Simulation summary

ScInN2 (Pmn21) was studied in PBEsol, where its theoretical largest Eg near the Fermi energy equals 1.526 eV and its theoretical energy gap between occupied and unoccupied states equals 1.526 eV.

Within HSE06, the neutral Vac_S defect in spinel cadmium thioaluminate (Fd-3m, No. 227) (simulation box of 28 atoms) is found to have a theoretical largest Eg near the Fermi energy of 2.016 eV and a theoretical energy gap between occupied and unoccupied states of 2.016 eV. In experiments on undoped CdAl2S4 (tetragonal, I-4), the band gap is 4.2 eV (approximate).